Simulation summary

Task: estimate the r2SCAN result for B₂CeNi₅ (space group Immm).
Answer: density 8.45 g/cm³, energy above competing phases 39 meV/atom, cohesive energy 5.34 eV/atom and states at Fermi level 0.54 per eV per atom

Q: What does r2SCAN give for PRuS (space group P2₁/c)?
A: The volume is 15.0 Å³ per atom.

Task: estimate the r2SCAN result for AgPdO2 (space group P2/m).
Answer: density 7.75 g/cm³, energy above competing phases -26 meV/atom and cohesive energy 3.60 eV/atom

Task: estimate the r2SCAN result for BaCN2 (space group R-3c).
Answer: depth of the self-trapped hole's level 1.32 eV and hole self-trapping energy 0.51 eV